Calculated properties

Crystal; Space group; System; experiment; Theory; Remark; Formation energy from the elements [eV/atom]
rhombohedral Cu12Si5; R32; -; -; r²SCAN; -; 0.0
hexagonal BaBiHg; P6_3/mmc; -; -; PBEsol; -; -0.7
Ni2CoAl3; P4/mmm; -; -; RPA@PBEsol; doubtful: it includes the strain energy of another functional's geometry; -0.6
hexagonal SiTe2; P6_3/mmc; -; -; LDA+SOC; -; 0.2
SrHfSn2O6; F-43m; -; -; PBEsol; -; -2.4
rhombohedral OV; R-3m; C2/m symmetry prior to optimization; OV (face-centred cubic, Fm-3m): formation enthalpy = -431.8 kJ/mol (298 K); N12; -; -1.7
Co3Pt2Al3; R-3m; -; -; r²SCAN; -; -0.4
tetragonal Hg2S4SeZn3; I-4m2; -; -; PET-OMat-S (machine-learned potential); -; -0.5
rhombohedral CoNiPt2Sc4; R-3m; -; -; r²SCAN; -; -0.9
tetragonal Ge3O8Sn5; P4mm; P4mm configuration, 33% heteroatomic pairs; -; SCAN; doubtful: it includes the strain energy of another functional's geometry; -1.3
TaNbFe4; P-3m1; -; -; GAM; doubtful: it includes the strain energy of another functional's geometry; 0.0
tetragonal Ir2NiW3; P4/mmm; -; -; PBEsol; -; -0.2
Ti4PdCu; P4/mmm; -; -; vdW-DF2; -; -0.3
orthorhombic Co3CuHf8; C222; -; -; PBEsol; -; -0.2
W2TiS2Se4; P3m1; -; -; r2SCAN+D3(BJ); -; -0.9
monoclinic Ag3Cd2CuGe2S4Se4; C2; -; -; PBEsol+D3(BJ); doubtful: it includes the strain energy of another functional's geometry; -0.2
rhombohedral InMg2O6V; R3; -; -; HSE06; doubtful: it includes the strain energy of another functional's geometry; -2.4
monoclinic Ba2OSe3Si; P2_1/m; -; -; SevenNet-l3i5+D3(BJ) (machine-learned potential); -; -1.8
triclinic C10H10AuN2S8; P-1; -; -; r2SCAN+D3(BJ); -; 0.0
tetragonal Hf4Mn5W; P4/mmm; -; -; PET-OMat-S (machine-learned potential); -; -0.1
tetragonal MnNd2O4; I4/mmm; -; -; r²SCAN; -; -3.0
monoclinic Cd2MgO5Sn2; Cm; -; -; PBEsol; -; -1.4
NiCr2TiSe6; R3; -; -; MS0; doubtful: it includes the strain energy of another functional's geometry; -0.8
monoclinic CaGa4Pd2Si2Sr; C2; -; -; r2SCAN+SOC; doubtful: it includes the strain energy of another functional's geometry; -0.6